First-principles data

- reaction Sc(Me-amd)Cp2(g) + 5/2 [AlI3]2(g) + 6 H2(g) → Al3Sc(s) + 2 AlCp(g) + CH3NCCH2(g) + HCN(g) + 15 HI(g), Me-amd: N,N'-dimethylacetamidinate: RPBE//rev-vdW-DF2 (remark: this method missed its lab check, putting depositions too far uphill) electronic energy of reaction 21.15 eV, Gibbs free energy change at 200 °C for gaseous reactants and products each at 1 bar 13.29 eV, Gibbs free energy change at 300 °C for gaseous reactants and products each at 1 bar 11.88 eV, Gibbs free energy change at 400 °C for gaseous reactants and products each at 1 bar 10.48 eV
- O vacancy with one H inside, in amorphous InNbO (cation ratio In:Nb = 5:1), EF − E_CBM = 0, vs. ½O2 and ½H2: r²SCAN (remark: a learned potential made the glass; not checked against measurements; single trapped electrons weren't searched, and may be lower in hybrids) standard deviation of the defect formation energy across sites (q = +1) 0.33 eV
- dissociation of Co(CH2CHCH2)(CO)3* into Co(CH2CHCH2)(CO)2* and CO* on the Si-terminated CoSi2(111) slab precovered by CH3 at 5.4 per nm², simulation cell of 1.49 nm² in the surface plane: rev-vdW-DF2 (remark: this method missed its lab check on clean surfaces' barriers; the surface itself rearranges; only an estimate, as no saddle converged; it binds differently on the clean surface) ΔETS relative to the clean surface (gas-phase reference for both) -0.35 eV
- amorphous indium gallium zinc oxide with an atomic ratio of In:Ga:Zn = 3:1:1, O atom (of a hydroxyl; neighbours Zn at 1.94 Å (which has 4 O), In at 2.29 Å (5 O), In at 2.33 Å (6 O); H at 0.969 Å; 0.97 Å from the defect) at interstitial H (charge +1; as a hydroxyl; nearest metals Zn at 2.3 Å, Zn at 2.5 Å, In at 2.6 Å, In at 2.8 Å and In at 2.8 Å): HSE06 on r2SCAN geometries (remark: such values missed their lab check; a learned potential made the glass; includes a lasting rearrangement of the glass) ¹⁷O QCC (C_Q) -6.39 MHz, quadrupolar asymmetry 0.70
- bare Rh(111), C atom (in C5H5Co; bonded to H, 2 C and Co; one of 5 alike) of the adsorbed product of the step Co(C5H5)(CO)* → Co(C5H5)* + CO* (earlier: CoCp(CO)2 dissociates at its bond to CO), coverage 1.01 per nm²: r2SCAN ΔSCF on r2SCAN+rVV10 geometries (remark: its lab check passed, but had no case like this; may be in another magnetic state; the product may have lower forms) EB(C 1s) (EF = 0, calibrated to one experimental line) 283.94 eV
- gaseous dmp, name: 3-dimethylaminopropyl radical: binary-encounter-Bethe (BEB) theory on G0W0 levels//ωB97X-D3(BJ) (remark: not checked against measurements) E(σ_max) for electron-impact ionization 73 eV
- zinc-blende GaAs in F-43m, Pd on Ga's site, charge 0, spin 3/2, about Td symmetry, nucleus: As with 4 Ga at 2.45 to 2.46 Å, 10.12 Å from the atom with the most spin, mean of 12 alike: HSE (remark: the ground state is unsure; the isotropic part lacks core polarization; in a test radical the isotropic part was over 25% off the all-electron value) ⁷⁵As principal hyperfine coupling constant of smallest magnitude 2.52 MHz, ⁷⁵As principal hyperfine coupling constant of intermediate magnitude 2.54 MHz, ⁷⁵As A-tensor principal value A3 (ordered by increasing magnitude) 4.81 MHz
- diamond cubic Si, antimony at a substitutional site next to aluminum at a substitutional site (SbSi–AlSi), ground-state configuration in each charge state: r²SCAN defect relaxation volume for q = 0 16.5 Å^3, dE_f/dε for biaxial strain in the (001) plane, tension positive, q = 0 -126 meV/%, strain sensitivity of the defect formation energy under [110] uniaxial tensile stress, signed minimum over orientations (q = 0) -63 meV/%, strain derivative of the defect formation energy for uniaxial stress along [110] (tensile strain positive), charge state 0, maximum over defect orientations -56 meV/%
- WC (tungsten carbide) in P-6m2, ruthenium atoms randomly occupying tungsten lattice sites, c = 2.9/100 per lattice site, or 6% relative to W sites only, static ions, directional average: PBEsol + Kubo-Greenwood (remark: over 15% unsure, as the sampled cells differ; the extrapolation to zero broadening is over 20% unsure; the cells have too few levels near the Fermi level for a sure extrapolation) residual electrical resistivity 109 μΩ-cm, residual resistivity per unit defect concentration 37 μΩ cm per % of sites
- amorphous indium gallium zinc oxide with an atomic ratio of In:Ga:Zn = 3:2:1, O atom (bonded to 3 In and 1 Zn; 3.75 Å from the defect) at interstitial H (charge -1; as H on metal; nearest metals In at 1.8 Å, Zn at 2.1 Å, Ga at 2.7 Å, Zn at 3.1 Å and Ga at 3.5 Å): r²SCAN (remark: not checked against measurements; a learned potential made the glass; usually not the lowest form at this charge; without the cell's charged background, about 0.2 eV higher per unit of positive charge; with the core hole its sign may differ) initial-state O 1s core-level binding energy shift relative to the O average in the defect-free film -0.16 eV, initial-state oxygen 1s core-electron binding energy minus that of the same atom without the defect -0.25 eV
- WCl5(NiPr2)⁺ → WCl5 + NiPr2⁺ (rearranged), gas phase: ωB97M-V//ωB97X-D3(BJ) (remark: not checked against measurements; the ion is at best metastable) reaction energy for dissociation at 0 K -2.25 eV
- 2H-WS2 in P63/mmc, C on S's site next to C on S's site, 2H polytype, at the measured lattice, charge 0, D3h symmetry, local vibrational mode: the 3rd highest of 5, shared by the defect's C and C, 2-fold degenerate: r²SCAN ν_harm 677 cm⁻¹, harmonic mode frequency computed with fewer finite displacements for comparison across exchange-correlation functionals 679 cm⁻¹, harmonic LVM frequency ω of the doubly ¹³C-labeled defect (both ¹²C replaced) 651 cm⁻¹